First-principles data

[transition-state theory on r²SCAN+rVV10] amorphous Si3N4 with 4.3 F and 4.3 NH per nm², reaction F* + Hf(OtBu)4 → OtBu* + HfF(OtBu)3 (Hf(OtBu)4 = tetrakis(tert-butoxo)hafnium), 1.16 nm² cell, gas at 10 Pa (remark: this method missed its lab check on sticking probabilities; crowded by its periodic images; its edge-sharing tetrahedra may be unusually reactive; one patch of a glass that a learned potential made; the slab has a lower form; with estimated vibrations): log10 of the net rate per site in s⁻¹, ignoring competing reactions (150 °C) = -5.7, log10 of the net rate per site in s⁻¹, ignoring competing reactions (250 °C) = -5.7, log10 of the net rate per site in s⁻¹, ignoring competing reactions (350 °C) = -5.6, log10 of the net rate per site in s⁻¹, ignoring competing reactions (450 °C) = -5.6
[rev-vdW-DF2//r²SCAN+rVV10] clean Ru(0001) surface, tricarbonyl(trimethylenemethane)ruthenium adsorbed on a full inhibitor layer of (dimethylamino)trimethylsilane (bound by SiMe3(NMe2) → SiC5H14N* + ½ H2; 1.9 per nm²), cell footprint 1.57 nm² (remark: not checked against measurements; it binds more strongly between the inhibitors): molecular adsorption energy (negative if bound) = -0.33 eV
[transition-state theory on r²SCAN+rVV10] hydroxylated hexagonal La₂O₃(0001) (10.0 OH/nm²), reaction [C4H9S]* + Ru(EtCp)2 → EtCp* + [C4H9S]Ru(EtCp) (Ru(EtCp)2 = bis(ethylcyclopentadienyl)ruthenium) at a full inhibitor layer of butanethiol (bound by BuSH + OH* → C4H9S* + H2O; 5.8 per nm²), 1.20 nm² slab cell, gas phase at 10 Pa (remark: not checked against measurements; from a constrained structure, not a true saddle; the slab has a lower form; the surface has many forms, and lower ones may exist; with estimated vibrations): log10 of the reaction probability per collision (250 °C) = -102.3
[transition-state theory on rev-vdW-DF2//r²SCAN+rVV10] clean W(110) surface, reaction SiMe2(tBu)(NMe2) → C8H20NSi* + H* (by C-H scission; SiMe2(tBu)(NMe2) = (tert-butyl)(dimethylamino)dimethylsilane), 1.13 nm² slab cell, gas phase at 10 Pa (remark: this method missed its lab check on sticking probabilities): Arrhenius activation energy of the reaction from the adsorbed state (250 °C) = 0.26 eV, log10 of the rate constant of the reaction from the adsorbed state in s⁻¹ (250 °C) = 10.0, log10 of the reverse rate constant in s⁻¹ (250 °C) = 0.1, log10 of the reaction probability per collision (250 °C) = -1.3
[transition-state theory on HSE06-D3(BJ)//r²SCAN+rVV10] amorphous MoO₃ slab with a surface OH density of 4.1 per nm², modeling the native oxide on molybdenum, (2,4-dimethylpentadienyl)(ethylcyclopentadienyl)ruthenium adsorbed, 1.46 nm² slab cell, gas phase at 10 Pa (remark: not checked against measurements; an electron probably moves on adsorption; its electronic state is in doubt; one patch of a glass that a learned potential made; the adsorbed molecule is an ion): log10 of the equilibrium fractional coverage by the intact molecule, ignoring reactions (250 °C) = 0.0
[transition-state theory on r²SCAN+rVV10] (2×1)-O/Mo(110) with 1/2 ML of O at 3-fold sites, bis(ethylcyclopentadienyl)ruthenium adsorbed on a full inhibitor layer of (dimethylamino)trimethylsilane (bound by SiMe3(NMe2) → SiC3H9* + C2H6N*; 1.1 per nm²), less one molecule per cell,, 1.82 nm² slab cell, gas phase at 10 Pa (remark: not checked against measurements; with estimated vibrations): log10 of the equilibrium fractional coverage by the intact molecule, ignoring reactions (250 °C) = -4.4
[transition-state theory on HSE06-D3(BJ)//r²SCAN+rVV10] amorphous SiO₂ with a methylated surface, used as a model of SiOCH, having 2.8 Si-CH₃ and 1.4 OH per square nanometer, H2 adsorbed on a full inhibitor layer of butanoic acid (bound by nPrCOOH + OH* → C4H7O2* + H2O; 0.7 per nm²), cell footprint 1.45 nm² (remark: r2SCAN+rVV10 missed its lab check on layers' densities and losses; one patch of a glass that a learned potential made; the slab may have a lower form): Arrhenius activation energy of molecular desorption (250 °C) = 0.03 eV, log10 of the rate constant of molecular desorption in s⁻¹ (150 °C) = 11.7, log10 of the rate constant of molecular desorption in s⁻¹ (250 °C) = 11.8, log10 of the rate constant of molecular desorption in s⁻¹ (350 °C) = 11.9, log10 of the rate constant of molecular desorption in s⁻¹ (450 °C) = 11.9
[transition-state theory on HSE06-D3(BJ)//r²SCAN+rVV10] a-HfO₂ (6.7 OH/nm²), reaction [C6H6N]* + GaCl3 → Cl* + [C6H6N]GaCl2 at a full inhibitor layer of aniline (bound by aniline + OH* → C6H6N* + H2O; 4.2 per nm²), less one molecule per cell,, 1.19 nm² slab cell, gas phase at 10 Pa (remark: not checked against measurements; from a constrained structure, not a true saddle; in the adsorbed product the ligand only bridges to the surface; one patch of a glass that a learned potential made; with estimated vibrations): log10 of the net rate per site in s⁻¹, ignoring competing reactions (150 °C) = 3.8, log10 of the net rate per site in s⁻¹, ignoring competing reactions (250 °C) = 4.1, log10 of the net rate per site in s⁻¹, ignoring competing reactions (350 °C) = 3.6